Calculated properties

## Mg3Ag4Ga4 (C2/m)
DFT (r2SCAN) results
bandwidth of hyperbolic dispersion: 0.00 eV
⟨ε$_2$^inter⟩ (800–2500 nm): 49